We ran DFT-r2SCAN on hR24-B₃W and found that its modulus of rigidity is 254 GPa and its Young modulus is 595 GPa.
When cubic H₆Li₂Pt (space group Fm3̄m, cubic) is calculated with DFT-r2SCAN, the modulus of rigidity is 25 GPa and the Young modulus is 61 GPa.
When orthorhombic CoPtTi (space group Pmmn, orthorhombic) is calculated with DFT-r2SCAN, the modulus of rigidity is 53 GPa and the Young modulus is 144 GPa.
When cubic In₇Pd₃ (space group Im3̄m, cubic) is calculated with DFT-r2SCAN, the modulus of rigidity is 43 GPa and the Young modulus is 111 GPa.
When tetragonal Ni₆SnTe₂ (space group I4mm, tetragonal) is calculated with DFT-r2SCAN, the modulus of rigidity is 51 GPa and the Young modulus is 134 GPa.
When tetragonal Fe₇Ga (space group I4/mmm, tetragonal) is calculated with DFT-r2SCAN, the modulus of rigidity is 60 GPa and the Young modulus is 160 GPa.
We ran DFT-r2SCAN on tetragonal As₂O₂Sr₂Zn₃ (space group I4/mmm, tetragonal) and found that its modulus of rigidity is 47 GPa and its Young modulus is 116 GPa.
We ran DFT-r2SCAN on monoclinic CrCsO₇V₂ (space group P2/c, monoclinic) and found that its modulus of rigidity is 42 GPa and its Young modulus is 104 GPa.
When 2H-MoSe₂ is calculated with r2SCAN+rVV10, the modulus of rigidity is 35 GPa and the Young modulus is 85 GPa.
When perovskite CaMoO₃ is calculated with DFT-PBEsol, the modulus of rigidity is 76 GPa and the Young modulus is 200 GPa.
We ran r2SCAN+rVV10 on Sr2Ca2P2O (space group I4/mmm) and found that its modulus of rigidity is 47 GPa and its Young modulus is 112 GPa.
We ran DFT-r2SCAN on Co6Sn2B (space group Fm-3m) and found that its modulus of rigidity is 60 GPa and its Young modulus is 161 GPa.